Relaxed structures from a DFT study of an ordered monolayer of the thiol C18H38S (R-SH → RS* + ½ H2, R = octadecyl) on bare Ni(111)

They can include metastable forms, forms that only their symmetry keeps from distorting, and reference structures, such as a clean host or a free molecule. Many lattices were held, and may come from another functional. Learned potentials proposed many of the starting structures, and made any amorphous part.

A slab (36 C, 74 H, 28 Ni and 2 S atoms, net moment 17.1 μB), relaxed in rev-vdW-DF2 with the first 14 atoms held:
140
Lattice="-8.576 -2.122 0 0 -4.244 0 0 0 48" pbc="T T F"
Ni -6.126 -4.951 1
Ni -3.675 -4.951 1
Ni -7.351 -2.829 1
Ni -4.901 -2.829 1
Ni -2.45 -2.829 1
Ni 0 -2.829 1
Ni -1.225 -0.707 1
Ni -7.351 -5.659 3.001
Ni -6.126 -3.537 3.001
Ni -3.675 -3.537 3.001
Ni -1.225 -3.537 3.001
Ni -4.901 -1.415 3.001
Ni -2.45 -1.415 3.001
Ni 0 -1.415 3.001
Ni -7.363 -4.24 5.01
Ni -4.903 -4.247 5.003
Ni -2.449 -4.238 5.034
Ni -6.133 -2.111 5.009
Ni -3.675 -2.122 5.001
Ni -1.222 -2.13 5.047
Ni -0.007 -0.009 5.052
Ni -6.12 -4.934 7.037
Ni -3.746 -4.943 7.022
Ni -4.906 -2.827 6.974
Ni -0.003 -2.867 7.1
Ni -7.328 -2.82 7.053
Ni -2.479 -2.83 7.059
Ni -1.206 -0.707 7.082
S -2.46 -1.384 8.722
S -7.298 -4.354 8.791
H -5.899 -1.965 9.61
H -1.393 -3.281 9.792
C -6.347 -5.331 10.1
C -1.855 -2.364 10.187
H -5.537 -4.656 10.427
H -1.064 -1.731 10.626
H -3.703 -3.329 10.73
H -8.069 -2.139 10.827
C -7.286 -5.713 11.232
C -2.95 -2.664 11.194
H -3.477 -1.734 11.481
H -7.805 -4.811 11.604
H -1.827 -4.259 12.132
H -6.079 -3.078 12.053
C -2.338 -3.324 12.434
C -6.582 -2.158 12.405
H -1.54 -2.665 12.831
H -5.778 -1.501 12.79
H -4.122 -4.3 13.18
H -8.348 -3.159 13.161
C -7.546 -2.498 13.545
C -3.326 -3.628 13.556
H -8.057 -5.817 13.876
H -3.836 -2.696 13.864
H -6.373 -4.092 14.424
H -2.14 -0.956 14.454
C -6.876 -3.161 14.747
C -2.646 -4.265 14.767
H -1.839 -3.594 15.122
H -6.07 -2.501 15.125
H -0.068 -2.024 15.52
H -4.401 -5.239 15.577
C -3.593 -4.565 15.926
C -7.842 -3.475 15.89
H -4.098 -3.631 16.24
H -8.354 -2.545 16.205
H -6.658 -5.049 16.788
H -2.389 -1.884 16.814
C -7.164 -4.116 17.101
C -2.894 -0.95 17.128
H -2.086 -4.519 17.474
H -6.358 -3.446 17.461
H -0.344 -2.974 17.903
H -4.642 -1.925 17.948
C -8.117 -4.418 18.257
C -3.835 -1.248 18.293
H -4.341 -4.558 18.605
H -0.052 -1.363 18.565
H -2.63 -2.808 19.187
H -6.916 -1.733 19.158
C -7.424 -5.043 19.467
C -3.135 -1.873 19.498
H -6.618 -4.365 19.813
H -2.326 -1.196 19.841
H -0.595 -3.897 20.29
H -4.882 -2.845 20.323
C -8.366 -5.338 20.633
C -4.075 -2.166 20.665
H -0.298 -2.282 20.941
H -4.582 -1.231 20.973
H -7.157 -2.648 21.535
H -2.868 -3.721 21.564
C -7.663 -5.956 21.842
C -3.373 -2.785 21.871
H -6.856 -5.276 22.18
H -2.564 -2.106 22.209
H -5.116 -3.755 22.707
H -0.831 -0.563 22.678
C -0.024 -4.126 23.014
C -4.309 -3.074 23.043
H -0.53 -3.19 23.321
H -4.815 -2.138 23.349
H -3.094 -4.623 23.943
H -7.384 -3.553 23.914
C -3.599 -3.686 24.249
C -7.891 -2.617 24.221
H -2.791 -3.004 24.581
H -7.083 -1.935 24.554
H -5.337 -4.659 25.095
H -1.053 -1.468 25.067
C -4.531 -3.974 25.426
C -0.246 -0.785 25.398
H -0.752 -4.093 25.704
H -5.037 -3.038 25.73
H -7.597 -4.45 26.295
H -3.307 -1.273 26.325
C -3.815 -4.582 26.631
C -8.105 -3.516 26.603
H -7.298 -2.83 26.93
H -3.008 -3.896 26.959
H -5.543 -5.563 27.49
H -1.254 -2.378 27.465
C -4.74 -4.871 27.813
C -0.451 -1.685 27.787
H -5.251 -3.938 28.117
H -0.964 -0.753 28.092
H -7.784 -5.333 28.676
H -3.5 -2.154 28.706
C -8.296 -4.404 28.989
C -4.012 -1.224 29.017
H -3.209 -4.776 29.333
H -7.493 -3.711 29.303
H -1.436 -3.278 29.901
H -5.733 -2.216 29.924
C -0.632 -2.576 30.179
C -4.928 -1.515 30.205
H -5.408 -4.838 30.574
H -1.113 -1.655 30.55
H -0.072 -3.023 31.016
H -4.372 -1.964 31.043

A slab (36 C, 74 H, 28 Ni and 2 S atoms, net moment 17.1 μB), relaxed in rev-vdW-DF2 with the first 14 atoms held:
140
Lattice="-8.576 -2.122 0 0 -4.244 0 0 0 48" pbc="T T F"
Ni -6.126 -4.951 1
Ni -3.675 -4.951 1
Ni -7.351 -2.829 1
Ni -4.901 -2.829 1
Ni -2.45 -2.829 1
Ni 0 -2.829 1
Ni -1.225 -0.707 1
Ni -7.351 -5.659 3.001
Ni -6.126 -3.537 3.001
Ni -3.675 -3.537 3.001
Ni -1.225 -3.537 3.001
Ni -4.901 -1.415 3.001
Ni -2.45 -1.415 3.001
Ni 0 -1.415 3.001
Ni -4.914 -4.253 5.037
Ni -7.35 -4.236 5.043
Ni -2.461 -4.241 5.016
Ni -6.133 -2.121 5.023
Ni -3.679 -2.114 5.027
Ni -1.23 -2.127 5.014
Ni -0.001 -0.001 5.006
Ni -4.902 -2.835 6.984
Ni -0.015 -2.821 7.014
Ni -1.215 -0.724 6.985
Ni -6.101 -4.969 7.115
Ni -3.662 -4.963 7.089
Ni -7.366 -2.845 7.082
Ni -2.408 -2.822 7.06
S -7.199 -5.798 8.828
S -3.27 -3.691 8.814
H -1.655 -1.097 9.649
H -5.848 -3.401 9.688
C -2.086 -4.411 10.06
H -1.275 -3.676 10.194
C -6.276 -2.505 10.159
H -5.45 -1.841 10.464
H -7.979 -3.545 10.966
H -3.686 -1.135 11.109
C -2.887 -4.645 11.329
C -7.184 -2.864 11.325
H -3.402 -3.705 11.611
H -7.69 -1.956 11.704
H -5.911 -4.448 12.088
H -1.56 -1.847 12.244
C -6.404 -3.533 12.468
C -2.067 -0.9 12.513
H -1.265 -4.42 12.75
H -5.584 -2.86 12.789
H -8.085 -4.564 13.362
H -3.763 -1.817 13.481
C -7.271 -3.883 13.679
C -2.945 -1.116 13.742
H -3.442 -4.406 14.008
H -7.774 -2.966 14.044
H -6.007 -5.453 14.484
H -1.686 -2.601 14.68
C -6.502 -4.527 14.837
C -2.194 -1.655 14.953
H -5.683 -3.851 15.153
H -1.388 -0.949 15.234
H -8.202 -5.531 15.724
H -3.919 -2.585 15.857
C -7.388 -4.85 16.043
C -3.103 -1.895 16.152
H -7.891 -3.923 16.381
H -3.599 -0.946 16.436
H -6.141 -2.162 16.894
H -1.873 -3.417 17.068
C -6.645 -5.477 17.224
C -2.373 -2.473 17.36
H -5.835 -4.796 17.552
H -1.56 -1.784 17.664
H -8.366 -2.226 18.083
H -4.107 -3.413 18.236
C -7.557 -5.787 18.414
C -3.291 -2.732 18.549
H -8.065 -4.858 18.735
H -3.786 -1.788 18.846
H -6.325 -3.095 19.292
H -2.063 -4.268 19.446
C -6.836 -2.166 19.611
C -2.569 -3.331 19.751
H -6.032 -5.727 19.949
H -1.76 -2.645 20.073
H -8.568 -3.158 20.446
H -4.306 -4.293 20.603
C -7.764 -2.476 20.787
C -3.494 -3.613 20.931
H -8.276 -5.791 21.105
H -3.995 -2.676 21.239
H -6.545 -4.031 21.675
H -2.273 -0.918 21.817
C -7.053 -3.098 21.99
C -2.778 -4.227 22.13
H -6.247 -2.417 22.33
H -1.968 -3.545 22.46
H -0.219 -1.955 22.822
H -4.518 -5.193 22.969
C -7.985 -3.401 23.164
C -3.705 -4.52 23.305
H -8.489 -2.468 23.482
H -4.204 -3.584 23.624
H -6.769 -4.962 24.044
H -2.486 -1.836 24.177
C -7.275 -4.03 24.363
C -2.99 -0.903 24.499
H -6.467 -3.352 24.704
H -2.18 -4.47 24.837
H -0.433 -2.896 25.202
H -4.721 -1.892 25.337
C -8.204 -4.335 25.539
C -3.917 -1.207 25.673
H -0.137 -1.282 25.856
H -4.429 -4.52 25.987
H -6.983 -5.89 26.419
H -2.689 -2.752 26.558
C -7.484 -4.955 26.736
C -3.197 -1.82 26.872
H -6.671 -4.277 27.062
H -2.391 -1.136 27.202
H -0.635 -3.809 27.604
H -4.923 -2.808 27.724
C -8.399 -5.249 27.925
C -4.121 -2.116 28.052
H -0.324 -2.193 28.244
H -4.635 -1.184 28.356
H -7.157 -2.548 28.787
H -2.889 -3.649 28.943
C -7.659 -5.862 29.114
C -3.397 -2.718 29.255
H -6.848 -5.177 29.425
H -2.592 -2.03 29.575
H -0.793 -0.49 30.039
H -5.126 -3.703 30.153
C -8.559 -6.159 30.312
C -4.319 -3.007 30.439
H -0.454 -3.117 30.696
H -4.797 -2.085 30.807
H -7.99 -2.372 31.138
H -3.769 -3.459 31.279

A slab (36 C, 74 H, 28 Ni and 2 S atoms, net moment 17.1 μB), relaxed in rev-vdW-DF2 with the first 14 atoms held:
140
Lattice="-8.576 -2.122 0 0 -4.244 0 0 0 48" pbc="T T F"
Ni -6.126 -4.951 1
Ni -3.675 -4.951 1
Ni -7.351 -2.829 1
Ni -4.901 -2.829 1
Ni -2.45 -2.829 1
Ni 0 -2.829 1
Ni -1.225 -0.707 1
Ni -7.351 -5.659 3.001
Ni -6.126 -3.537 3.001
Ni -3.675 -3.537 3.001
Ni -1.225 -3.537 3.001
Ni -4.901 -1.415 3.001
Ni -2.45 -1.415 3.001
Ni 0 -1.415 3.001
Ni -7.35 -4.244 5.03
Ni -4.906 -4.247 5.012
Ni -2.443 -4.246 5.016
Ni -6.134 -2.122 5.014
Ni -3.669 -2.129 5.02
Ni -1.232 -2.118 5.039
Ni -0.004 -0.013 5.027
Ni -3.685 -4.97 6.994
Ni -4.905 -2.841 6.995
Ni -0.003 -2.825 6.97
Ni -6.092 -4.968 7.079
Ni -7.358 -2.86 7.087
Ni -2.48 -2.837 7.089
Ni -1.212 -0.724 7.114
S -2.172 -4.068 8.855
S -6.673 -1.825 8.852
H -4.77 -3.337 9.32
H -0.376 -2.539 9.526
C -5.538 -2.83 9.927
C -1.182 -3.054 10.074
H -6.2 -3.613 10.339
H -1.889 -2.288 10.435
H -4.15 -1.315 10.57
H -8.524 -2.543 10.779
C -4.908 -1.984 11.02
C -0.639 -3.913 11.201
H -5.673 -5.576 11.481
H -3.537 -3.54 11.646
H -1.464 -4.475 11.677
H -7.69 -4.611 11.766
C -4.276 -2.857 12.104
C -8.489 -5.199 12.258
H -5.055 -3.511 12.541
H -0.614 -2.336 12.685
H -2.825 -1.408 12.785
H -7.162 -2.514 12.96
C -3.614 -2.052 13.217
C -7.887 -6.038 13.385
H -4.356 -1.359 13.658
H -0.108 -0.287 13.845
H -2.274 -3.614 13.883
H -6.414 -4.583 14.019
C -3.014 -2.919 14.321
C -7.205 -5.21 14.475
H -3.807 -3.561 14.752
H -7.938 -4.501 14.904
H -1.562 -1.475 15.008
H -5.856 -2.508 15.169
C -2.357 -2.114 15.438
C -6.599 -1.809 15.597
H -3.097 -1.417 15.873
H -7.389 -2.447 16.039
H -1.02 -3.676 16.111
H -5.154 -4.588 16.266
C -1.762 -2.98 16.546
C -5.943 -5.229 16.705
H -2.556 -3.621 16.976
H -6.688 -4.533 17.134
H -0.316 -1.528 17.23
H -4.591 -2.527 17.396
C -1.107 -2.172 17.662
C -5.339 -1.834 17.825
H -1.851 -1.478 18.097
H -8.337 -5.846 18.339
H -6.128 -2.478 18.26
H -3.902 -4.611 18.505
C -0.509 -3.033 18.771
C -4.69 -5.258 18.939
H -1.299 -3.679 19.199
H -5.439 -4.567 19.369
H -7.647 -3.695 19.461
H -3.334 -2.553 19.63
C -8.438 -4.342 19.889
C -4.085 -1.863 20.058
H -0.611 -1.529 20.32
H -4.873 -2.51 20.49
H -7.093 -5.892 20.572
H -2.654 -4.637 20.744
C -7.841 -5.199 21.002
C -3.442 -1.041 21.175
H -0.056 -3.722 21.432
H -4.195 -4.596 21.602
H -6.404 -3.738 21.687
H -2.088 -2.58 21.87
C -7.195 -4.382 22.118
C -2.841 -1.89 22.295
H -7.943 -3.69 22.546
H -3.63 -2.538 22.725
H -5.847 -1.683 22.807
H -1.413 -0.419 22.98
C -6.599 -5.236 23.234
C -2.202 -1.066 23.411
H -7.389 -5.883 23.662
H -2.955 -4.619 23.834
H -5.168 -3.771 23.926
H -0.846 -2.598 24.116
C -5.959 -4.418 24.352
C -1.603 -1.909 24.536
H -6.712 -3.728 24.776
H -2.391 -2.556 24.966
H -4.605 -1.71 25.049
H -0.175 -0.436 25.22
C -5.368 -5.272 25.471
C -0.97 -1.077 25.65
H -6.159 -1.685 25.883
H -1.725 -4.625 26.059
H -3.954 -3.806 26.197
H -8.203 -4.731 26.385
C -4.752 -4.457 26.605
C -0.385 -1.911 26.789
H -5.514 -3.77 27.018
H -1.18 -2.548 27.22
H -3.406 -1.743 27.313
H -7.53 -2.565 27.464
C -4.178 -1.072 27.73
C -8.335 -3.187 27.898
H -4.972 -1.736 28.119
H -0.514 -0.354 28.277
H -2.786 -3.835 28.532
H -7.005 -4.712 28.727
C -3.586 -4.508 28.884
C -7.779 -4.002 29.064
H -4.354 -3.881 29.367
H -8.574 -4.589 29.554
H -3.154 -0.922 29.656
H -7.327 -3.35 29.829

A slab (18 C, 37 H, 16 Ni and 1 S atoms, net moment 10.1 μB), relaxed in rev-vdW-DF2 with the first 8 atoms held:
72
Lattice="-2.4503 4.244 0 -4.9006 0 0 0 0 48" pbc="T T F"
Ni -4.901 1.415 1
Ni -2.45 1.415 1
Ni -6.126 3.537 1
Ni -3.675 3.537 1
Ni -3.675 0.707 3.001
Ni -1.225 0.707 3.001
Ni -4.901 2.829 3.001
Ni -2.45 2.829 3.001
Ni -3.669 2.12 5.008
Ni -1.227 2.122 5.023
Ni -2.447 4.239 5.006
Ni -4.904 4.242 5.054
Ni -4.882 1.404 6.978
Ni -3.671 3.535 7.026
Ni -2.43 1.368 7.092
Ni -6.094 3.538 7.097
S -2.282 2.7 8.781
H -5.025 2.147 9.787
H -1.45 0.116 10.227
C -6.043 2.242 10.198
C -1.6 0.977 10.902
H -6.078 3.118 10.868
H -2.687 1.031 11.105
H -4.656 0.779 12.032
C -0.846 0.76 12.22
H -3.419 2.844 12.258
H -1.048 1.609 12.901
C -3.664 3.697 12.919
H -4.763 3.656 13.063
H -6.775 3.573 14.134
H -3.055 1.354 14.325
C -2.973 3.517 14.271
H -0.782 0.126 14.928
C -3.328 2.209 14.974
H -4.427 2.147 15.099
H -1.554 2.107 16.214
C -2.654 2.047 16.337
H -5.183 4.13 16.393
C -3.011 0.74 17.041
H -2.927 2.902 16.986
H -4.111 0.679 17.159
H -1.245 0.635 18.292
C -2.345 0.578 18.408
H -4.881 2.659 18.469
H -2.622 1.433 19.055
C -5.159 3.517 19.113
H -6.259 3.46 19.229
H -3.396 3.422 20.367
C -4.497 3.365 20.482
H -4.581 1.201 20.566
H -4.775 4.225 21.122
C -4.863 2.066 21.198
H -5.964 2.01 21.307
H -3.11 1.982 22.468
C -4.212 1.929 22.574
H -6.751 4.011 22.681
H -4.494 2.796 23.202
C -4.586 0.639 23.301
H -0.788 0.586 23.402
H -2.843 0.563 24.582
C -3.945 0.514 24.683
H -1.593 2.599 24.816
H -4.228 1.392 25.296
C -6.777 3.48 25.424
H -2.979 3.43 25.525
H -5.036 3.411 26.701
C -6.136 3.368 26.809
H -1.357 1.197 26.982
H -3.964 0.01 27.408
C -1.63 2.098 27.557
H -2.719 2.062 27.726
H -6.037 2.032 28.539

A slab (18 C, 37 H, 16 Ni and 1 S atoms, net moment 9.8 μB), relaxed in rev-vdW-DF2 with the first 8 atoms held:
72
Lattice="-4.9006 0 0 0 -4.244 0 0 0 48" pbc="T T F"
Ni -2.45 -2.829 1
Ni 0 -2.829 1
Ni -3.675 -0.707 1
Ni -1.225 -0.707 1
Ni -3.675 -3.537 3.001
Ni -1.225 -3.537 3.001
Ni -2.45 -1.415 3.001
Ni 0 -1.415 3.001
Ni -3.678 -2.124 5.01
Ni -1.229 -2.124 5.009
Ni -2.455 -0.003 5.028
Ni -0.005 -0.013 5.047
Ni -2.452 -2.848 7.027
Ni -0.006 -2.823 6.991
Ni -3.716 -0.678 7.086
Ni -1.201 -0.69 7.09
S -2.474 -1.3 8.724
H -1.789 -3.641 10.068
H -4.263 -3.508 10.143
C -2.382 -0.296 10.296
C -3.758 -4.199 10.844
H -4.376 -0.872 10.885
H -1.818 -0.939 10.993
C -3.648 -3.579 12.242
H -3.029 -2.663 12.191
H -0.643 -2.533 12.239
H -0.713 -4.155 12.939
C -0.09 -3.242 12.886
H -3.099 -0.032 12.905
H -4.215 -1.74 14.239
C -4.843 -2.65 14.288
H -1.827 -1.589 14.33
H -4.286 -3.365 14.926
H -1.901 -3.22 15.007
C -1.27 -2.311 14.96
H -0.479 -0.825 16.32
C -1.108 -1.735 16.366
H -2.994 -0.679 16.419
H -0.548 -2.456 16.994
C -2.433 -1.4 17.047
H -3.06 -2.31 17.096
H -1.636 -4.157 18.403
H -4.149 -4.006 18.506
C -2.265 -0.822 18.452
H -1.705 -1.543 19.079
C -3.588 -0.483 19.134
H -4.218 -1.392 19.185
C -3.418 -4.148 20.538
H -2.786 -3.24 20.487
H -0.399 -3.084 20.596
C -4.739 -3.805 21.224
H -2.858 -0.625 21.166
H -0.47 -0.468 21.278
C -4.562 -3.223 22.626
H -3.928 -2.317 22.57
H -1.54 -2.153 22.694
H -4.001 -3.945 23.252
C -0.978 -2.876 23.318
H -1.611 -3.782 23.375
C -0.792 -2.297 24.72
H -0.162 -1.388 24.661
H -2.672 -1.231 24.81
H -0.223 -3.018 25.339
C -2.104 -1.957 25.425
H -2.735 -2.864 25.479
C -1.913 -1.386 26.831
H -1.281 -0.481 26.772
H -3.809 -0.317 26.933
H -1.348 -2.111 27.445
C -3.23 -1.047 27.523
H -3.857 -1.945 27.643
H -3.068 -0.615 28.524

A slab (18 C, 37 H, 16 Ni and 1 S atoms, net moment 10 μB), relaxed in rev-vdW-DF2 with the first 8 atoms held:
72
Lattice="-2.4503 4.244 0 -4.9006 0 0 0 0 48" pbc="T T F"
Ni -4.901 1.415 1
Ni -2.45 1.415 1
Ni -6.126 3.537 1
Ni -3.675 3.537 1
Ni -3.675 0.707 3.001
Ni -1.225 0.707 3.001
Ni -4.901 2.829 3.001
Ni -2.45 2.829 3.001
Ni -2.444 0.003 5.026
Ni -0.001 0.002 5.007
Ni -3.679 2.126 5.011
Ni -1.225 2.112 5.032
Ni -6.123 3.538 6.978
Ni -4.926 1.395 7.063
Ni -2.462 1.416 7.066
Ni -3.671 3.582 7.072
S -3.69 2.192 8.726
H -1.519 1.832 9.809
C -2.556 1.849 10.181
H -5.214 3.955 10.159
H -2.694 2.717 10.848
C -2.955 0.549 10.854
H -4.044 0.555 11.05
H -1.113 0.367 11.985
C -2.204 0.331 12.17
H -4.762 2.415 12.175
H -2.419 1.169 12.86
C -5.011 3.256 12.85
H -6.108 3.207 12.998
H -3.217 3.124 14.056
H -4.398 0.902 14.208
C -4.314 3.062 14.196
C -4.667 1.743 14.876
H -4.575 3.903 14.867
H -5.765 1.682 15.004
H -2.891 1.616 16.109
C -3.99 1.551 16.232
H -6.518 3.634 16.239
C -4.347 0.229 16.906
H -4.264 2.389 16.901
H -0.546 0.162 17.023
H -2.581 0.101 18.15
C -3.681 0.038 18.267
H -1.316 2.121 18.28
H -3.957 0.879 18.932
C -6.492 2.963 18.943
H -2.692 2.903 19.06
H -4.729 2.833 20.191
H -1.022 0.615 20.332
C -5.829 2.777 20.306
C -1.298 1.463 20.989
H -6.103 3.622 20.966
H -2.398 1.408 21.102
H -4.44 1.336 22.243
C -5.54 1.286 22.356
H -3.184 3.368 22.414
H -5.813 2.14 23.005
C -3.466 4.226 23.054
H -4.568 4.173 23.158
H -6.618 4.122 24.323
C -2.819 4.075 24.43
H -2.921 1.915 24.532
H -0.645 0.698 25.059
C -3.203 2.787 25.154
H -4.305 2.739 25.253
H -6.362 2.695 26.428
C -2.562 2.657 26.536
H -2.691 0.486 26.689
H -2.835 3.538 27.145
C -2.961 1.382 27.272
H -4.049 1.347 27.444
H -2.465 1.307 28.253

A slab (18 C, 37 H, 20 Ni and 1 S atoms, net moment 12.3 μB), relaxed in rev-vdW-DF2 with the first 10 atoms held:
76
Lattice="-6.1257 2.122 0 0 -4.244 0 0 0 48" pbc="T T F"
Ni -2.45 -2.829 1
Ni 0 -2.829 1
Ni -3.675 -0.707 1
Ni -1.225 -0.707 1
Ni -4.901 1.415 1
Ni -1.225 -3.537 3.001
Ni -4.901 -1.415 3.001
Ni -2.45 -1.415 3.001
Ni 0 -1.415 3.001
Ni -3.675 0.707 3.001
Ni -3.678 -2.119 5.017
Ni -1.233 -2.118 5.016
Ni -4.896 -0.004 5.025
Ni -2.456 0.006 5.044
Ni -0.014 -0.003 5.027
Ni -6.125 -0.711 7.003
Ni -4.91 1.411 7.008
Ni -2.457 -2.835 7.059
Ni -3.744 -0.696 7.076
Ni -1.165 -0.696 7.079
S -2.401 -1.399 8.695
H -0.362 -3.562 9.718
H -6.006 0.21 10.139
H -2.715 -3.129 10.345
C -2.009 -2.283 10.29
C -0.565 -2.734 10.424
H -2.269 -1.548 11.07
H -4.812 -2.445 11.473
H -4.276 -0.787 11.781
C -0.292 -3.168 11.867
C -5.001 -1.558 12.109
H -1.018 0.291 12.162
H -0.487 -2.312 12.543
H -3.152 0.916 13.252
H -2.603 -1.672 13.545
C -4.753 -1.907 13.576
C -3.348 -2.427 13.867
H -5.497 1.582 13.902
H -4.945 -1.01 14.198
H -1.511 0.071 15.027
C -3.119 -2.759 15.341
H -0.97 -2.514 15.312
C -1.711 -3.271 15.638
H -3.861 0.729 15.666
H -3.319 -1.858 15.954
H -5.99 1.366 16.801
C -1.483 -3.598 17.113
H -5.461 -1.216 17.092
C -0.072 -4.101 17.415
H -2.22 -0.115 17.439
H -1.689 -2.698 17.726
H -4.345 0.545 18.581
H -3.827 -2.036 18.886
C -5.974 1.936 18.89
H -0.582 -0.953 19.21
C -4.562 1.44 19.198
H -0.062 -3.534 19.504
H -2.709 -0.277 20.379
H -2.204 -2.856 20.691
C -4.349 1.104 20.673
H -5.082 0.332 20.983
C -2.938 0.615 20.994
H -4.575 -2.248 21.289
H -1.088 -1.095 22.2
H -0.595 -3.671 22.517
C -2.739 0.278 22.472
H -3.471 -0.498 22.771
C -1.33 -0.204 22.811
H -2.978 -3.075 23.085
H -5.597 0.208 24.035
C -1.147 -0.541 24.291
H -5.114 -2.363 24.385
H -1.88 -1.318 24.578
C -5.86 1.104 24.622
H -1.392 0.349 24.9
H -5.751 0.851 25.688

A slab (18 C, 37 H, 20 Ni and 1 S atoms, net moment 12.3 μB), relaxed in rev-vdW-DF2 with the first 10 atoms held:
76
Lattice="-6.1257 2.122 0 0 -4.244 0 0 0 48" pbc="T T F"
Ni -2.45 -2.829 1
Ni 0 -2.829 1
Ni -3.675 -0.707 1
Ni -1.225 -0.707 1
Ni -4.901 1.415 1
Ni -1.225 -3.537 3.001
Ni -4.901 -1.415 3.001
Ni -2.45 -1.415 3.001
Ni 0 -1.415 3.001
Ni -3.675 0.707 3.001
Ni -3.69 -2.131 5.023
Ni -1.228 -2.121 5.028
Ni -4.909 -0.003 5.01
Ni -2.447 -0.007 5.028
Ni -0.01 0.001 5.033
Ni -2.483 -2.82 7.005
Ni -3.672 -0.714 7.001
Ni -6.106 -0.737 7.06
Ni -1.282 -0.659 7.093
Ni -4.887 1.407 7.06
S -0.051 -1.384 8.72
H -3.284 -2.636 9.554
H -5.481 -1.639 10.078
H -3.758 0.039 10.211
C -5.342 1.518 10.199
C -3.882 1.129 10.356
H -5.94 1.176 11.061
H -1.262 -2.631 11.183
C -3.351 -2.71 11.733
H -1.789 0.045 11.797
H -3.46 -1.617 11.869
C -1.895 -3.108 11.956
H -3.976 1.071 12.521
H -5.411 -0.54 12.885
C -1.398 -2.742 13.353
H -5.963 -2.113 13.462
H -1.512 -1.652 13.512
C -6.078 -1.024 13.626
H -2.054 -3.219 14.108
H -3.497 -0.57 14.604
C -5.614 -0.675 15.038
H -4.044 -2.16 15.138
H -5.738 0.412 15.211
C -4.169 -1.075 15.325
H -0.155 -3.291 15.772
H -1.603 -0.627 16.346
C -3.725 -0.753 16.749
H -2.15 -2.232 16.837
H -3.856 0.331 16.942
C -2.283 -1.152 17.047
H -4.399 -1.264 17.465
H -5.859 1.407 18.124
C -1.862 -0.86 18.485
H -0.281 -2.335 18.564
H -1.999 0.218 18.699
C -0.423 -1.262 18.798
H -2.546 -1.39 19.178
H -4.022 1.276 19.928
C -0.031 -1.003 20.251
H -4.572 -0.353 20.332
H -0.178 -4.175 20.488
C -4.721 0.716 20.581
H -0.726 -1.552 20.917
H -2.216 -3.119 21.76
C -4.354 0.956 22.044
H -2.763 -0.51 22.143
H -4.508 -2.219 22.29
C -2.923 0.556 22.397
H -5.059 0.398 22.691
H -0.422 -3.275 23.592
C -2.577 0.788 23.868
H -0.958 -0.669 24.017
H -2.75 -2.393 24.116
C -1.139 -3.842 24.209
H -3.28 0.213 24.5
H -0.901 -3.645 25.266

A slab (18 C, 37 H, 20 Ni and 1 S atoms, net moment 12.3 μB), relaxed in rev-vdW-DF2 with the first 10 atoms held:
76
Lattice="-6.1257 2.122 0 0 -4.244 0 0 0 48" pbc="T T F"
Ni -2.45 -2.829 1
Ni 0 -2.829 1
Ni -3.675 -0.707 1
Ni -1.225 -0.707 1
Ni -4.901 1.415 1
Ni -1.225 -3.537 3.001
Ni -4.901 -1.415 3.001
Ni -2.45 -1.415 3.001
Ni 0 -1.415 3.001
Ni -3.675 0.707 3.001
Ni -3.675 -2.126 5.023
Ni -1.23 -2.13 5.01
Ni -4.894 -0.012 5.027
Ni -2.455 -0.003 5.032
Ni -0.01 -0.013 5.021
Ni -6.116 -0.715 6.999
Ni -4.925 1.416 7.002
Ni -2.437 -2.872 7.06
Ni -3.734 -0.675 7.087
Ni -1.19 -0.71 7.058
S -2.46 -1.343 8.681
H -0.403 -3.453 9.762
H -5.987 1.258 10.059
C -1.992 -0.568 10.31
C -0.557 -0.083 10.423
H -2.717 0.251 10.455
H -2.201 -1.359 11.049
H -4.809 -0.409 11.501
H -4.23 -2.065 11.73
C -0.247 -3.978 11.881
C -4.961 -1.323 12.107
H -0.979 -3.231 12.248
H -0.397 -0.634 12.509
H -3.125 0.436 13.276
H -2.535 -1.215 13.514
C -4.69 -1.028 13.582
C -3.292 -0.486 13.867
H -5.442 -0.301 13.951
H -4.851 -1.951 14.173
H -1.491 -2.967 15.049
H -0.898 -0.37 15.295
C -3.053 -0.19 15.347
C -1.658 0.357 15.644
H -3.813 0.534 15.703
H -3.219 -1.113 15.938
H -5.984 -0.003 16.83
C -1.429 -3.584 17.124
H -5.4 -1.651 17.089
C -0.034 -3.041 17.428
H -2.188 -2.855 17.47
H -1.602 -0.259 17.718
H -4.355 0.836 18.623
H -3.788 -0.817 18.893
C -5.942 -0.609 18.908
H -0.573 -1.993 19.243
C -4.545 -0.076 19.223
H -0.002 -3.645 19.506
H -2.736 -2.577 20.432
H -2.186 0.01 20.713
C -4.338 0.236 20.704
C -2.94 0.758 21.031
H -5.091 0.981 21.029
H -4.538 -0.674 21.302
H -1.139 -1.748 22.265
C -2.75 -3.173 22.515
H -0.598 -3.406 22.55
H -3.504 -2.424 22.828
C -1.354 -2.657 22.86
H -2.963 0.162 23.11
H -5.667 1.201 24.112
C -1.178 -2.344 24.347
H -5.137 -0.465 24.429
H -1.933 -1.594 24.65
C -5.903 0.288 24.682
H -1.397 -3.252 24.938
H -5.8 0.523 25.753
